Relaxed structures from a DFT study of Cu substituting for Ru at the coincidence interface of RuAl(110) with O-terminated α-quartz SiO2(0001)

They can include metastable forms and reference structures, such as a clean host or a free molecule. Learned potentials proposed many of the starting structures, and made any amorphous part.

A periodic cell (Al66CuO72Ru65Si30), relaxed in r2SCAN with the first 38 atoms held:
234
Lattice="0 8.4365 0 -14.9137 0 0 -0.4803 -0.4658 24.4985" pbc="T T T"
Si -7.204 1.386 21.048
Si -12.244 1.448 21.085
Si -4.684 5.603 21.059
Si -9.737 5.685 21.062
Si -2.287 1.564 21.209
Si -14.626 5.866 21.15
O -5.94 1.934 21.897
O -3.353 5.96 21.913
O -13.342 0.714 22.037
O -10.944 1.733 22.004
O -10.786 4.905 22.041
O -5.75 5.009 22.131
O -13.321 6.007 22.081
O -8.534 6.11 22.073
O -8.107 0.61 22.187
O -1.005 1.626 22.215
O -3.445 1.168 22.319
O -0.766 5.387 22.341
Al -2.356 5.418 23.339
Al -5.171 1.172 23.378
Al -14.395 1.254 23.397
Ru -10.044 3.383 23.498
Ru -6.549 3.363 23.513
Al -11.093 0.989 23.643
Al -8.234 5.227 23.639
Al -11.251 5.661 23.627
Ru -9.485 7.542 23.556
Ru -12.856 7.611 23.581
Ru -3.693 7.573 23.608
Al -8.305 1.555 23.715
Ru -0.801 3.388 23.709
Al -14.129 5.356 23.68
Ru -6.838 7.683 23.672
Al -2.236 1.227 23.808
Ru -3.743 3.349 23.796
Al -5.337 5.646 23.759
Ru -0.823 7.485 23.801
Ru -12.723 3.238 23.884
Ru -6.247 1.718 1.103
Ru -12.249 1.818 1.054
Ru -3.244 5.913 1.111
Ru -9.248 5.959 1.142
Ru -0.345 6.013 1.144
Ru -9.267 1.728 1.184
Ru -0.245 1.703 1.196
Ru -3.34 1.763 1.183
Al -7.774 3.843 1.162
Al -4.847 3.87 1.24
Ru -12.22 5.93 1.182
Ru -6.307 5.967 1.179
Al -10.744 8.051 1.16
Al -4.761 8.057 1.197
Al -1.741 3.822 1.289
Al -13.82 3.898 1.321
Al -10.641 3.878 1.313
Al -13.649 8.063 1.26
Al -7.786 8.069 1.257
Al -1.867 8.108 1.273
Al -13.693 1.728 3.326
Al -10.76 1.742 3.32
Al -7.747 1.721 3.295
Al -4.82 1.745 3.303
Al -1.794 1.73 3.297
Ru -12.239 3.842 3.338
Ru -9.229 3.827 3.339
Ru -3.294 3.838 3.3
Ru -6.297 3.858 3.28
Al -10.728 5.94 3.327
Al -4.762 5.949 3.272
Al -13.727 5.958 3.322
Al -7.799 5.966 3.315
Al -1.805 5.958 3.309
Ru -12.208 8.054 3.314
Ru -9.271 8.067 3.312
Ru -6.268 8.054 3.314
Ru -3.313 8.07 3.307
Ru -0.299 8.061 3.296
Ru -0.307 3.842 3.369
Ru -6.274 1.742 5.423
Ru -3.3 1.744 5.393
Ru -0.297 1.739 5.426
Al -10.794 3.828 5.411
Al -7.72 3.844 5.4
Al -1.828 3.848 5.425
Al -4.788 3.857 5.361
Ru -6.271 5.965 5.404
Ru -3.288 5.969 5.4
Ru -0.321 5.952 5.429
Al -13.768 8.048 5.386
Al -10.698 8.054 5.424
Al -7.794 8.065 5.413
Al -4.777 8.076 5.422
Al -1.788 8.076 5.377
Ru -12.243 1.69 5.478
Ru -9.258 1.746 5.472
Al -13.688 3.845 5.456
Ru -9.26 5.918 5.483
Ru -12.229 5.964 5.482
Al -7.737 1.717 7.538
Al -4.754 1.757 7.538
Al -1.819 1.767 7.469
Ru -9.244 3.813 7.518
Ru -0.318 3.849 7.508
Ru -6.275 3.856 7.536
Ru -3.356 3.875 7.493
Al -13.78 5.911 7.523
Al -7.754 6.004 7.508
Al -4.758 6.004 7.471
Ru -12.27 8.021 7.544
Ru -6.285 8.099 7.501
Ru -3.22 8.088 7.487
Al -10.778 1.713 7.575
Al -13.74 1.765 7.561
Al -10.728 5.927 7.599
Al -1.811 5.971 7.556
Ru -0.28 8.072 7.574
Ru -12.17 3.816 7.705
Ru -9.314 8.053 7.685
Al -1.866 3.972 9.449
Al -4.718 8.22 9.424
Ru -7.855 3.994 9.547
Al -13.949 3.859 9.622
Ru -6.221 6 9.594
Ru -9.247 1.678 9.681
Ru -0.395 1.739 9.673
Ru -6.25 1.835 9.724
Al -4.761 3.862 9.666
Ru -12.35 5.886 9.668
Al -1.805 8.036 9.675
Ru -13.633 8.072 9.655
Ru -11.043 8.126 9.673
Al -7.556 8.151 9.676
Ru -3.165 1.8 9.764
Ru -10.433 3.92 9.782
Ru -3.388 6.038 9.757
Ru -0.321 5.979 9.783
Ru -12.303 1.811 9.887
Ru -9.169 6.142 9.857
Al -7.721 2.524 11.548
Ru -12.227 3.636 11.465
Cu -9.226 7.995 11.525
Al -10.881 5.92 11.586
Al -4.911 6.714 11.583
Al -4.723 1.554 11.706
Al -1.497 2.583 11.719
Al -7.468 5.723 11.703
Al -1.98 5.665 11.727
Al -14.084 1.112 11.778
Al -10.486 1.828 11.916
Al -13.654 6.276 11.889
O -4.799 -0.099 12.628
O -2.283 3.973 12.653
O -7.445 4.194 12.686
O -14.469 7.998 12.786
O -9.013 2.41 12.935
O -13.539 4.666 12.862
O -11.883 6.632 12.945
O -10.406 0.347 12.967
O -14.914 2.382 12.972
O -6.447 6.606 12.956
O -4.535 2.597 13.101
O -1.807 6.631 13.159
Si -3.48 3.587 13.754
Si -0.82 7.671 13.831
Si -5.828 7.843 13.818
Si -14.069 3.504 13.865
Si -8.405 3.599 13.862
Si -11.211 7.763 13.914
O -6.87 0.524 14.333
O -1.677 0.533 14.324
O -4.213 4.921 14.311
O -9.515 4.617 14.424
O -12.337 0.151 14.721
O -12.913 2.722 14.727
O -14.991 4.326 14.909
O -2.718 2.878 14.991
O -10.185 7.064 14.969
O -7.516 2.993 15.058
O -15.035 7.02 15.139
O -5.023 7.273 15.094
Si -12.333 1.493 15.625
Si -7.097 1.529 15.608
Si -2.104 1.506 15.554
Si -9.632 5.705 15.639
Si -4.494 5.832 15.622
Si -14.664 5.62 15.828
O -10.817 1.766 16.139
O -13.095 5.676 16.201
O -8.151 5.89 16.251
O -5.72 1.668 16.419
O -0.782 1.868 16.391
O -3.11 6.034 16.42
O -8.303 0.993 16.534
O -3.194 0.85 16.556
O -5.627 5.194 16.595
O -10.623 5.17 16.796
O -13.243 1.195 16.921
O -0.61 5.449 17.172
Si -9.72 1.312 17.261
Si -7.049 5.41 17.349
Si -4.547 1.135 17.394
Si -12.091 5.414 17.437
Si -14.709 1.382 17.559
Si -2.148 5.555 17.623
O -10.143 -0.051 18.023
O -4.983 -0.251 18.08
O -7.485 4.035 18.081
O -2.598 4.099 18.126
O -15.259 0 18.184
O -9.584 2.516 18.326
O -12.581 4.11 18.252
O -12.081 6.681 18.437
O -6.966 6.562 18.474
O -4.331 2.224 18.571
O -14.645 2.505 18.714
O -2.199 6.632 18.826
Si -8.578 3.478 19.154
Si -6.01 7.636 19.2
Si -11.109 7.755 19.163
Si -3.539 3.445 19.251
Si -13.619 3.566 19.369
Si -1.224 7.792 19.373
O -6.883 0.401 19.809
O -11.981 0.515 19.793
O -4.536 4.559 19.83
O -9.352 4.723 19.816
O -14.498 4.768 19.988
O -2.169 0.46 20.058
O -7.919 2.656 20.361
O -10.3 7.033 20.354
O -5.197 6.985 20.413
O -2.618 2.96 20.496
O -15.131 7.239 20.5
O -12.811 2.867 20.563

A periodic cell (Al66CuO72Ru65Si30), relaxed in r2SCAN with the first 38 atoms held:
234
Lattice="0 8.4365 0 -14.9137 0 0 -0.4803 -0.4658 24.4985" pbc="T T T"
Si -7.204 1.386 21.048
Si -12.244 1.448 21.085
Si -4.684 5.603 21.059
Si -9.737 5.685 21.062
Si -2.287 1.564 21.209
Si -14.626 5.866 21.15
O -5.94 1.934 21.897
O -3.353 5.96 21.913
O -13.342 0.714 22.037
O -10.944 1.733 22.004
O -10.786 4.905 22.041
O -5.75 5.009 22.131
O -13.321 6.007 22.081
O -8.534 6.11 22.073
O -8.107 0.61 22.187
O -1.005 1.626 22.215
O -3.445 1.168 22.319
O -0.766 5.387 22.341
Al -2.356 5.418 23.339
Al -5.171 1.172 23.378
Al -14.395 1.254 23.397
Ru -10.044 3.383 23.498
Ru -6.549 3.363 23.513
Al -11.093 0.989 23.643
Al -8.234 5.227 23.639
Al -11.251 5.661 23.627
Ru -9.485 7.542 23.556
Ru -12.856 7.611 23.581
Ru -3.693 7.573 23.608
Al -8.305 1.555 23.715
Ru -0.801 3.388 23.709
Al -14.129 5.356 23.68
Ru -6.838 7.683 23.672
Al -2.236 1.227 23.808
Ru -3.743 3.349 23.796
Al -5.337 5.646 23.759
Ru -0.823 7.485 23.801
Ru -12.723 3.238 23.884
Ru -6.245 1.718 1.105
Ru -12.247 1.816 1.056
Ru -3.242 5.909 1.112
Ru -9.248 5.958 1.141
Ru -0.345 6.009 1.145
Ru -9.265 1.727 1.185
Ru -0.245 1.701 1.198
Ru -3.339 1.762 1.186
Al -7.771 3.843 1.164
Al -4.846 3.867 1.248
Ru -12.219 5.927 1.181
Ru -6.303 5.965 1.18
Al -10.743 8.05 1.161
Al -4.761 8.055 1.199
Al -1.741 3.819 1.294
Al -13.817 3.895 1.326
Al -10.639 3.875 1.316
Al -13.651 8.061 1.259
Al -7.78 8.067 1.256
Al -1.865 8.105 1.274
Al -13.691 1.727 3.325
Al -10.762 1.738 3.318
Al -7.74 1.718 3.294
Al -4.82 1.742 3.307
Al -1.788 1.726 3.301
Ru -12.231 3.842 3.349
Ru -9.224 3.825 3.349
Ru -3.292 3.833 3.313
Ru -6.298 3.855 3.294
Al -10.728 5.941 3.32
Al -4.757 5.944 3.273
Al -13.728 5.953 3.321
Al -7.792 5.965 3.308
Al -1.801 5.954 3.313
Ru -12.211 8.052 3.311
Ru -9.266 8.068 3.307
Ru -6.264 8.051 3.319
Ru -3.309 8.066 3.309
Ru -0.295 8.057 3.3
Ru -0.305 3.837 3.376
Ru -6.273 1.735 5.432
Ru -3.296 1.735 5.393
Ru -0.283 1.729 5.433
Al -10.777 3.827 5.441
Al -7.725 3.84 5.437
Al -4.794 3.848 5.388
Al -1.819 3.837 5.44
Ru -0.315 5.944 5.436
Ru -6.267 5.956 5.4
Ru -3.281 5.956 5.406
Al -13.76 8.039 5.396
Al -10.704 8.052 5.41
Al -7.789 8.062 5.412
Al -4.77 8.065 5.423
Al -1.782 8.067 5.38
Ru -12.243 1.688 5.479
Ru -9.254 1.749 5.464
Al -13.685 3.837 5.466
Ru -9.254 5.921 5.459
Ru -12.228 5.954 5.474
Al -7.747 1.701 7.535
Al -4.744 1.74 7.534
Al -1.812 1.755 7.453
Ru -0.299 3.83 7.527
Ru -3.355 3.859 7.509
Al -13.771 5.901 7.521
Al -7.737 5.982 7.487
Al -4.761 5.98 7.465
Ru -12.273 8.02 7.541
Ru -6.274 8.081 7.503
Ru -3.211 8.068 7.491
Al -10.795 1.714 7.559
Al -13.718 1.755 7.602
Ru -9.226 3.818 7.607
Ru -6.296 3.832 7.595
Al -10.73 5.921 7.552
Al -1.798 5.95 7.565
Ru -9.328 8.054 7.636
Ru -0.272 8.061 7.584
Ru -12.161 3.818 7.715
Al -4.707 8.196 9.424
Al -1.854 3.967 9.453
Ru -9.306 1.657 9.601
Ru -9.16 6.041 9.62
Ru -6.216 5.95 9.595
Ru -0.426 1.711 9.676
Ru -6.227 1.787 9.716
Al -13.908 3.788 9.662
Al -4.745 3.829 9.692
Ru -7.835 3.888 9.691
Ru -12.323 5.833 9.661
Ru -13.618 8.043 9.659
Ru -11.006 8.043 9.719
Al -1.792 7.99 9.68
Al -7.561 8.093 9.652
Ru -3.135 1.779 9.751
Ru -10.428 3.868 9.841
Ru -3.398 6.019 9.761
Ru -0.282 5.951 9.786
Ru -12.283 1.785 9.969
Al -7.826 1.864 11.522
Cu -12.219 3.814 11.548
Ru -9.263 7.913 11.464
Al -10.787 5.965 11.598
Al -4.879 6.726 11.605
Al -14.066 1.113 11.75
Al -4.671 1.572 11.701
Al -1.46 2.605 11.734
Al -1.957 5.67 11.717
Al -7.598 5.955 11.756
Al -10.526 1.83 11.882
Al -13.6 6.293 11.919
O -4.656 -0.029 12.65
O -2.252 3.994 12.656
O -7.623 4.563 12.8
O -14.464 8.018 12.777
O -14.89 2.383 12.942
O -8.974 2.428 12.864
O -13.526 4.656 12.852
O -11.956 6.658 12.911
O -6.288 6.696 12.879
O -10.487 0.432 13.044
O -4.534 2.671 13.052
O -1.806 6.659 13.132
Si -3.47 3.621 13.742
Si -14.049 3.499 13.849
Si -8.432 3.657 13.801
Si -0.809 7.679 13.822
Si -5.721 7.911 13.806
Si -11.246 7.741 13.914
O -1.652 0.539 14.339
O -6.814 0.556 14.292
O -4.18 4.96 14.308
O -9.66 4.437 14.525
O -12.88 2.669 14.647
O -12.361 0.081 14.79
O -14.961 4.289 14.922
O -10.213 6.981 14.915
O -2.728 2.877 14.969
O -7.477 3.014 14.95
O -15.028 6.988 15.11
O -4.98 7.312 15.104
Si -12.338 1.47 15.617
Si -2.116 1.513 15.555
Si -7.092 1.574 15.555
Si -9.673 5.632 15.628
Si -4.483 5.857 15.623
Si -14.654 5.602 15.824
O -10.832 1.756 16.141
O -13.09 5.667 16.21
O -8.172 5.845 16.199
O -5.735 1.699 16.41
O -0.817 1.893 16.418
O -3.105 6.042 16.436
O -3.218 0.857 16.54
O -8.309 1.027 16.469
O -5.632 5.219 16.573
O -13.268 1.245 16.912
O -10.623 5.198 16.862
Si -9.71 1.316 17.238
O -0.608 5.442 17.164
Si -7.067 5.415 17.312
Si -4.568 1.147 17.382
Si -12.101 5.43 17.463
Si -14.727 1.399 17.566
Si -2.141 5.552 17.628
O -10.123 -0.047 18.015
O -5.001 -0.24 18.069
O -7.479 4.046 18.074
O -2.595 4.097 18.127
O -15.259 0.004 18.181
O -9.566 2.515 18.311
O -12.592 4.125 18.277
O -6.992 6.58 18.43
O -12.104 6.71 18.449
O -4.335 2.226 18.567
O -14.657 2.504 18.737
O -2.184 6.625 18.836
Si -8.57 3.481 19.144
Si -3.539 3.442 19.249
Si -6.028 7.631 19.181
Si -11.098 7.767 19.155
Si -13.629 3.566 19.383
Si -1.217 7.793 19.375
O -6.891 0.392 19.815
O -11.962 0.532 19.788
O -4.533 4.553 19.837
O -9.347 4.717 19.822
O -14.515 4.764 19.995
O -2.167 0.456 20.063
O -10.298 7.032 20.348
O -7.911 2.657 20.354
O -5.211 6.968 20.389
O -2.618 2.957 20.495
O -15.121 7.245 20.503
O -12.821 2.87 20.58

A periodic cell (Al66CuO72Ru65Si30), relaxed in r2SCAN with the first 38 atoms held:
234
Lattice="0 8.4365 0 -14.9137 0 0 -0.4803 -0.4658 24.4985" pbc="T T T"
Si -7.204 1.386 21.048
Si -12.244 1.448 21.085
Si -4.684 5.603 21.059
Si -9.737 5.685 21.062
Si -2.287 1.564 21.209
Si -14.626 5.866 21.15
O -5.94 1.934 21.897
O -3.353 5.96 21.913
O -13.342 0.714 22.037
O -10.944 1.733 22.004
O -10.786 4.905 22.041
O -5.75 5.009 22.131
O -13.321 6.007 22.081
O -8.534 6.11 22.073
O -8.107 0.61 22.187
O -1.005 1.626 22.215
O -3.445 1.168 22.319
O -0.766 5.387 22.341
Al -2.356 5.418 23.339
Al -5.171 1.172 23.378
Al -14.395 1.254 23.397
Ru -10.044 3.383 23.498
Ru -6.549 3.363 23.513
Al -11.093 0.989 23.643
Al -8.234 5.227 23.639
Al -11.251 5.661 23.627
Ru -9.485 7.542 23.556
Ru -12.856 7.611 23.581
Ru -3.693 7.573 23.608
Al -8.305 1.555 23.715
Ru -0.801 3.388 23.709
Al -14.129 5.356 23.68
Ru -6.838 7.683 23.672
Al -2.236 1.227 23.808
Ru -3.743 3.349 23.796
Al -5.337 5.646 23.759
Ru -0.823 7.485 23.801
Ru -12.723 3.238 23.884
Ru -6.248 1.721 1.098
Ru -12.255 1.82 1.052
Ru -3.243 5.914 1.107
Ru -9.252 5.963 1.137
Ru -0.351 6.015 1.142
Ru -9.275 1.732 1.178
Ru -0.249 1.705 1.196
Ru -3.344 1.766 1.179
Al -7.781 3.846 1.157
Al -4.848 3.874 1.24
Ru -12.226 5.934 1.179
Ru -6.311 5.971 1.174
Al -10.751 8.054 1.159
Al -4.763 8.058 1.199
Al -1.746 3.823 1.291
Al -13.826 3.901 1.32
Al -10.65 3.882 1.31
Al -13.656 8.066 1.26
Al -7.791 8.073 1.254
Al -1.872 8.112 1.276
Al -13.703 1.736 3.322
Al -7.764 1.729 3.269
Al -1.804 1.736 3.293
Al -10.777 1.75 3.314
Al -4.819 1.75 3.296
Ru -9.242 3.837 3.333
Ru -3.301 3.846 3.302
Ru -12.253 3.851 3.337
Ru -6.307 3.864 3.272
Al -13.744 5.965 3.317
Al -10.745 5.95 3.312
Al -7.804 5.976 3.303
Al -4.764 5.956 3.265
Al -1.814 5.964 3.312
Ru -12.223 8.063 3.314
Ru -9.285 8.076 3.304
Ru -6.278 8.063 3.311
Ru -3.317 8.073 3.309
Ru -0.306 8.067 3.3
Ru -0.315 3.848 3.371
Ru -6.311 1.749 5.385
Ru -0.303 1.749 5.418
Ru -3.304 1.752 5.393
Al -10.812 3.844 5.405
Al -7.737 3.866 5.389
Al -4.802 3.86 5.356
Al -1.839 3.857 5.427
Ru -9.283 5.941 5.446
Ru -6.272 5.976 5.384
Ru -3.3 5.976 5.401
Ru -0.335 5.961 5.434
Al -13.78 8.06 5.402
Al -10.726 8.073 5.421
Al -7.814 8.074 5.406
Al -4.784 8.085 5.415
Al -1.795 8.083 5.386
Ru -12.266 1.707 5.479
Ru -9.273 1.763 5.454
Al -13.707 3.857 5.465
Ru -12.254 5.979 5.466
Al -4.813 1.752 7.438
Al -7.76 6.012 7.436
Al -7.752 1.729 7.528
Al -1.81 1.772 7.453
Ru -9.263 3.834 7.509
Ru -6.295 3.858 7.517
Ru -3.376 3.865 7.51
Ru -0.347 3.858 7.523
Al -13.791 5.929 7.525
Al -10.782 5.954 7.541
Al -4.774 6.007 7.481
Ru -6.301 8.109 7.489
Ru -3.238 8.108 7.508
Al -10.792 1.732 7.56
Al -13.786 1.774 7.59
Al -1.825 5.978 7.574
Ru -12.301 8.07 7.558
Ru -0.3 8.083 7.591
Ru -12.188 3.832 7.698
Ru -9.35 8.075 7.66
Al -4.768 8.149 9.412
Al -1.897 3.943 9.46
Ru -7.862 3.979 9.539
Ru -9.255 1.678 9.649
Cu -3.311 1.787 9.591
Al -13.954 3.817 9.616
Al -4.847 3.944 9.643
Ru -6.304 6.008 9.572
Ru -9.201 6.065 9.588
Ru -6.163 1.824 9.732
Ru -12.347 5.843 9.685
Ru -13.636 8.003 9.693
Al -1.794 8.023 9.679
Al -7.572 8.172 9.666
Ru -12.305 1.775 9.834
Ru -0.517 1.751 9.753
Ru -10.417 3.885 9.789
Ru -0.319 5.94 9.827
Ru -3.393 6.029 9.772
Ru -11.048 8.072 9.753
Ru -12.217 3.594 11.446
Al -7.743 2.511 11.518
Ru -9.267 7.78 11.457
Al -10.827 5.889 11.634
Al -4.946 6.628 11.575
Al -4.902 1.503 11.743
Al -2.005 5.707 11.738
Al -7.602 5.797 11.747
Al -14.1 1 11.764
Al -1.086 2.846 11.795
Al -10.485 1.76 11.915
Al -13.603 6.267 11.955
O -4.795 -0.115 12.614
O -2.182 3.986 12.673
O -7.513 4.206 12.657
O -14.467 7.948 12.831
O -8.996 2.352 12.921
O -13.486 4.632 12.893
O -10.435 0.331 13.027
O -4.374 2.558 13.004
O -6.346 6.519 12.958
O -11.959 6.622 12.961
O -14.761 2.36 13.072
O -1.833 6.627 13.196
Si -3.39 3.555 13.743
Si -5.778 7.781 13.823
Si -8.41 3.552 13.851
Si -0.823 7.642 13.868
Si -11.236 7.714 13.938
Si -13.931 3.495 13.953
O -6.834 0.447 14.347
O -1.655 0.517 14.348
O -4.179 4.853 14.307
O -9.534 4.509 14.485
O -12.336 0.118 14.776
O -12.772 2.736 14.805
O -7.465 2.936 15.005
O -2.664 2.86 15.002
O -14.899 4.296 14.97
O -10.216 6.986 14.979
O -4.939 7.235 15.084
O -15.043 6.989 15.175
Si -7.047 1.49 15.596
Si -2.052 1.492 15.577
Si -4.445 5.782 15.612
Si -12.261 1.458 15.675
Si -9.625 5.647 15.652
Si -14.621 5.611 15.873
O -10.735 1.7 16.156
O -13.05 5.702 16.227
O -8.128 5.859 16.225
O -5.652 1.654 16.375
O -0.71 1.85 16.384
O -3.059 5.979 16.408
O -3.132 0.855 16.602
O -8.224 0.972 16.569
O -5.597 5.178 16.584
O -10.586 5.143 16.849
O -13.178 1.199 16.976
O -0.565 5.427 17.216
Si -9.646 1.282 17.288
Si -7.024 5.405 17.333
Si -4.511 1.136 17.398
Si -12.058 5.414 17.466
Si -14.663 1.373 17.577
Si -2.113 5.537 17.636
O -4.964 -0.242 18.087
O -10.078 -0.07 18.063
O -7.46 4.042 18.088
O -2.568 4.088 18.148
O -15.228 -0.006 18.192
O -9.542 2.506 18.333
O -12.574 4.114 18.27
O -6.948 6.574 18.442
O -12.052 6.686 18.458
O -4.333 2.236 18.571
O -14.635 2.501 18.728
O -2.19 6.64 18.814
Si -8.557 3.488 19.158
Si -6.004 7.641 19.194
Si -11.085 7.762 19.181
Si -3.535 3.448 19.258
Si -13.616 3.568 19.38
Si -1.215 7.796 19.371
O -6.885 0.403 19.805
O -11.966 0.528 19.787
O -4.533 4.567 19.824
O -9.346 4.731 19.81
O -2.161 0.471 20.047
O -14.503 4.767 19.991
O -7.906 2.67 20.373
O -10.299 7.044 20.385
O -5.204 6.983 20.412
O -2.627 2.964 20.512
O -15.135 7.24 20.507
O -12.812 2.872 20.578

A periodic cell (Al66CuO72Ru65Si30), relaxed in r2SCAN with the first 38 atoms held:
234
Lattice="0 8.4365 0 -14.9137 0 0 -0.4803 -0.4658 24.4985" pbc="T T T"
Si -7.204 1.386 21.048
Si -12.244 1.448 21.085
Si -4.684 5.603 21.059
Si -9.737 5.685 21.062
Si -2.287 1.564 21.209
Si -14.626 5.866 21.15
O -5.94 1.934 21.897
O -3.353 5.96 21.913
O -13.342 0.714 22.037
O -10.944 1.733 22.004
O -10.786 4.905 22.041
O -5.75 5.009 22.131
O -13.321 6.007 22.081
O -8.534 6.11 22.073
O -8.107 0.61 22.187
O -1.005 1.626 22.215
O -3.445 1.168 22.319
O -0.766 5.387 22.341
Al -2.356 5.418 23.339
Al -5.171 1.172 23.378
Al -14.395 1.254 23.397
Ru -10.044 3.383 23.498
Ru -6.549 3.363 23.513
Al -11.093 0.989 23.643
Al -8.234 5.227 23.639
Al -11.251 5.661 23.627
Ru -9.485 7.542 23.556
Ru -12.856 7.611 23.581
Ru -3.693 7.573 23.608
Al -8.305 1.555 23.715
Ru -0.801 3.388 23.709
Al -14.129 5.356 23.68
Ru -6.838 7.683 23.672
Al -2.236 1.227 23.808
Ru -3.743 3.349 23.796
Al -5.337 5.646 23.759
Ru -0.823 7.485 23.801
Ru -12.723 3.238 23.884
Ru -6.242 1.72 1.103
Ru -12.246 1.821 1.055
Ru -3.24 5.912 1.112
Ru -9.245 5.96 1.141
Ru -0.342 6.013 1.146
Ru -9.263 1.73 1.183
Ru -0.245 1.704 1.196
Ru -3.338 1.764 1.185
Al -7.768 3.844 1.164
Al -4.844 3.87 1.246
Ru -12.217 5.929 1.181
Ru -6.303 5.967 1.181
Al -10.741 8.052 1.158
Al -4.759 8.057 1.198
Al -1.74 3.823 1.292
Al -13.817 3.898 1.325
Al -10.636 3.878 1.315
Al -13.648 8.065 1.259
Al -7.78 8.07 1.257
Al -1.863 8.109 1.275
Al -13.69 1.735 3.315
Al -10.759 1.746 3.309
Al -7.733 1.722 3.287
Al -4.816 1.747 3.305
Al -1.788 1.73 3.298
Ru -9.219 3.83 3.346
Ru -3.288 3.838 3.312
Ru -12.228 3.851 3.342
Ru -6.293 3.861 3.293
Al -10.723 5.946 3.324
Al -4.751 5.949 3.27
Al -13.722 5.96 3.325
Al -7.792 5.97 3.313
Al -1.797 5.961 3.313
Ru -12.204 8.057 3.309
Ru -9.265 8.071 3.309
Ru -6.26 8.055 3.317
Ru -3.306 8.07 3.309
Ru -0.29 8.063 3.3
Ru -0.304 3.846 3.375
Ru -6.27 1.74 5.43
Ru -3.293 1.74 5.392
Ru -0.282 1.739 5.423
Al -10.77 3.84 5.427
Al -1.814 3.844 5.44
Al -7.716 3.851 5.433
Al -4.786 3.851 5.387
Ru -6.255 5.961 5.395
Ru -3.276 5.961 5.406
Ru -0.308 5.954 5.438
Al -13.747 8.055 5.391
Al -10.705 8.069 5.418
Al -7.781 8.064 5.412
Al -4.764 8.071 5.425
Al -1.778 8.074 5.38
Ru -12.24 1.71 5.452
Ru -9.243 1.753 5.45
Al -13.68 3.855 5.459
Ru -9.254 5.932 5.471
Ru -12.217 5.977 5.486
Al -1.803 1.759 7.45
Al -10.782 1.736 7.515
Al -7.748 1.714 7.54
Al -4.736 1.743 7.533
Ru -0.288 3.847 7.528
Ru -3.343 3.864 7.511
Al -13.745 5.915 7.522
Al -7.712 5.985 7.478
Al -4.754 5.983 7.471
Ru -6.269 8.089 7.505
Ru -3.205 8.07 7.494
Al -13.718 1.766 7.568
Ru -9.209 3.835 7.576
Ru -6.281 3.834 7.59
Al -10.737 5.945 7.589
Al -1.79 5.955 7.562
Ru -12.274 8.067 7.561
Ru -9.312 8.066 7.637
Ru -0.262 8.059 7.567
Ru -12.152 3.836 7.683
Al -4.699 8.191 9.426
Al -1.838 3.961 9.453
Ru -9.353 1.65 9.607
Al -13.883 3.752 9.63
Ru -9.118 6.019 9.616
Ru -6.208 5.952 9.599
Ru -0.399 1.687 9.662
Ru -6.214 1.789 9.714
Al -4.738 3.837 9.693
Ru -7.838 3.865 9.68
Cu -12.373 5.737 9.664
Ru -13.652 7.971 9.69
Ru -11.003 7.973 9.72
Al -1.782 7.987 9.666
Al -7.554 8.101 9.659
Ru -12.276 1.697 9.841
Ru -3.123 1.78 9.757
Ru -10.431 3.88 9.831
Ru -0.23 5.939 9.824
Ru -3.368 6.015 9.765
Al -7.829 1.846 11.505
Ru -12.185 3.674 11.491
Ru -9.28 7.889 11.463
Al -10.827 5.95 11.58
Al -4.867 6.72 11.603
Al -14.075 1.079 11.749
Al -4.659 1.572 11.704
Al -1.465 2.586 11.726
Al -1.964 5.652 11.737
Al -7.581 5.946 11.753
Al -10.519 1.851 11.951
Al -13.647 6.32 11.983
O -4.646 -0.029 12.648
O -2.25 3.979 12.664
O -7.637 4.588 12.831
O -14.489 8.012 12.816
O -14.894 2.38 12.945
O -8.927 2.407 12.875
O -13.521 4.667 12.896
O -12.001 6.698 12.87
O -6.277 6.698 12.876
O -10.462 0.41 13.057
O -4.534 2.665 13.062
O -1.82 6.648 13.149
Si -8.417 3.646 13.817
Si -3.471 3.615 13.752
Si -5.711 7.912 13.804
Si -14.064 3.489 13.873
Si -11.262 7.735 13.908
Si -0.841 7.676 13.851
O -1.685 0.54 14.349
O -6.806 0.552 14.295
O -4.18 4.957 14.31
O -9.662 4.389 14.551
O -12.921 2.673 14.712
O -12.367 0.087 14.782
O -14.991 4.3 14.921
O -10.253 6.932 14.896
O -2.736 2.88 14.99
O -7.452 3.015 14.962
O -15.063 6.993 15.144
O -4.967 7.315 15.101
Si -12.348 1.459 15.639
Si -2.121 1.518 15.572
Si -7.085 1.568 15.56
Si -9.691 5.604 15.63
Si -4.486 5.856 15.624
Si -14.675 5.6 15.839
O -10.839 1.747 16.151
O -13.108 5.669 16.213
O -8.193 5.844 16.201
O -5.732 1.687 16.421
O -0.802 1.886 16.412
O -3.111 6.036 16.444
O -8.311 1.024 16.464
O -3.209 0.863 16.572
O -5.645 5.227 16.567
O -13.266 1.203 16.938
O -10.64 5.183 16.867
Si -9.71 1.31 17.241
O -0.617 5.428 17.184
Si -7.08 5.417 17.308
Si -4.57 1.14 17.399
Si -12.116 5.426 17.465
Si -14.731 1.382 17.573
Si -2.154 5.54 17.638
O -10.124 -0.055 18.015
O -5.002 -0.253 18.073
O -7.484 4.046 18.07
O -2.611 4.081 18.123
O -0.37 -0.008 18.179
O -9.565 2.507 18.315
O -12.611 4.118 18.273
O -7.003 6.58 18.43
O -12.11 6.705 18.453
O -4.352 2.215 18.59
O -14.664 2.488 18.744
O -2.199 6.608 18.851
Si -8.571 3.479 19.145
Si -6.036 7.626 19.183
Si -11.101 7.763 19.155
Si -3.549 3.435 19.255
Si -13.639 3.559 19.385
Si -1.231 7.783 19.38
O -6.895 0.391 19.814
O -11.962 0.531 19.789
O -4.536 4.552 19.838
O -9.349 4.715 19.822
O -14.523 4.758 19.999
O -2.175 0.451 20.067
O -10.3 7.031 20.349
O -7.908 2.659 20.355
O -5.219 6.966 20.392
O -2.617 2.958 20.496
O -15.124 7.243 20.502
O -12.822 2.869 20.58
